Computed values

bare monoclinic HfO2(001), surface Hf atom (bonded to 6 O, and to O of the adsorbate; 1.2 Å below the adsorbate-free surface's top heavy atom) beside intact adsorbed acetic acid, coverage 0.95 per nm² / r2SCAN+rVV10 (remark: the surface is metastable, as it has a lower form; at best metastable, as a reacted form is lower; a bond of the surface opens) / minimum bond distance r_min(Hf–O) 2.00 Å / maximum Hf–O bond length 2.31 Å / surface–adsorbate Hf–O bond length 2.27 Å
rearranged form of amorphous SiO2 with F, one impact of a neutral 35 eV Ar atom, incidence: normal, impact parameters: 0.56 Å (F, 1.4 Å deep) and 0.92 Å (Si, 2.3 Å deep), slab temperature: 0 K, depth origin: topmost host atom, positive downward / r2SCAN molecular dynamics (remark: one trajectory, not a mean; a learned potential made the glass) / projectile depth at 37.8 fs 1.23 Å / projectile depth at 53.8 fs 1.42 Å / projectile depth at 122.9 fs 1.06 Å / projectile depth at 211.4 fs 0.23 Å / projectile depth at 327.9 fs -0.90 Å / projectile depth at 453.9 fs -2.42 Å
gaseous RuCl(OH), name: chloro(hydroxo)ruthenium / B2GP-PLYP-D3(BJ)//ωB97X-D3(BJ) (remark: not checked against measurements) / IE_v 9.67 eV / IE_ad 9.11 eV / vertical electron affinity 1.98 eV / EA_adiab 2.09 eV / anion vertical electron detachment energy (VEDE) 2.19 eV
attack by two HF(aq) on the SiN_x model cluster Si(NHSiH3)2(OH)-NHSiH3 with rupture of the Si–N bond, 3 extra explicit H2O, [preassociated etchant] = 1 M, associative alternative to the lowest-energy path found / ωB97M-V/SMD//B3LYP-D4 (remark: this method missed its lab check; the vibrations don't confirm a saddle; ωB97M-V's Si-N barriers are far below those from measured etch rates) / Δ‡G at 25 °C (greatest increase from the reactants or any preceding local minimum) 45.0 kJ/mol